Computed values

With HSE06 hybrid DFT, we obtain for Sc$_{3}$HfZr$_{2}$Ru$_{6}$ (Immm) a density of states within about 0.4 eV of the Fermi energy of 0.363 states/eV per atom and a mixing enthalpy with respect to Fm$\bar{3}$m ScZrRu$_{2}$ and Fm$\bar{3}$m ScHfRu$_{2}$ of -0.158 meV atom⁻¹.